Calculations on cesium scandium indium telluride (Cs2ScInTe4) (C2) with PET-OMat-S (machine-learned potential) yield a Hill-averaged shear modulus GH of 3.83 GPa, a modulus of elasticity (Hill average) of 10.04 GPa, a Poisson's ratio (Hill) of 0.309, a longitudinal wave velocity of the polycrystalline aggregate of 1.822 km/s, a polycrystalline transverse sound velocity of 0.958 km/s and a Debye temperature derived from elastic moduli of 88.69 K. Calculations on Pd4GeSi (P4/mmm) with HSE06 yield a Hill-averaged shear modulus GH of 41.04 GPa, a modulus of elasticity (Hill average) of 113.5 GPa, an elastic stiffness coefficient c11 of 204.1 GPa, an elastic stiffness coefficient c12 of 178.0 GPa, an elastic stiffness coefficient c13 of 116.1 GPa and an elastic stiffness coefficient c33 of 225.8 GPa. Calculations on Cd4Mg2Se3STe2 (P1) with PET-OMAD-S (machine-learned potential) yield a Hill-averaged shear modulus GH of 13.47 GPa, a modulus of elasticity (Hill average) of 36.83 GPa, a frequency of the highest optical mode at Γ in the computed cell of 320.7 cm^-1, an enthalpy of mixing ΔH_mix from the Imm2 end members MgCd2S2Te and MgCd2Se2Te of 1.054 meV/atom, a Poisson's ratio (Hill) of 0.367 and a longitudinal wave velocity of the polycrystalline aggregate of 3.618 km/s. Calculations on cadmium mercury zinc oxide (CdHgZn5O7) (R3m) with MACE-MPA-0+D3(BJ) (machine-learned potential) yield a Hill-averaged shear modulus GH of 23.62 GPa, a modulus of elasticity (Hill average) of 66.32 GPa, an elastic stiffness coefficient c11 of 158.1 GPa, an elastic stiffness coefficient c12 of 89.11 GPa, an elastic stiffness coefficient c13 of 84.66 GPa and an elastic stiffness coefficient c33 of 208.5 GPa. Calculations on Hf5Ni3 (P4/mmm) with PET-OMat-S (machine-learned potential) yield a Hill-averaged shear modulus GH of 43.54 GPa, a modulus of elasticity (Hill average) of 117.5 GPa, an elastic stiffness coefficient c11 of 191.3 GPa, an elastic stiffness coefficient c12 of 90.73 GPa, an elastic stiffness coefficient c13 of 109.0 GPa and an elastic stiffness coefficient c33 of 166.0 GPa. Calculations on the Nb-W compound NbW (P4/nmm) with PET-OMAD-S (machine-learned potential) yield a Hill-averaged shear modulus GH of 71.53 GPa, a modulus of elasticity (Hill average) of 192.8 GPa, an elastic stiffness coefficient c11 of 323.3 GPa, an elastic stiffness coefficient c12 of 162.9 GPa, an elastic stiffness coefficient c13 of 154.4 GPa and an elastic stiffness coefficient c33 of 306.8 GPa. Calculations on AuSr2O2Br (R-3m) with BEEF-vdW yield a Hill-averaged shear modulus GH of 16.98 GPa, a modulus of elasticity (Hill average) of 45.14 GPa, an elastic stiffness coefficient c11 of 73.24 GPa, an elastic stiffness coefficient c12 of 36.15 GPa and an elastic stiffness coefficient c13 of 25.72 GPa. With PET-OMat-S (machine-learned potential), we obtain for Sn2CGe (P-4m2) a Hill-averaged shear modulus GH of 34.20 GPa, a modulus of elasticity (Hill average) of 87.73 GPa, an elastic stiffness coefficient c11 of 111.2 GPa, an elastic stiffness coefficient c12 of 43.94 GPa, an elastic stiffness coefficient c13 of 49.85 GPa and an elastic stiffness coefficient c33 of 96.41 GPa.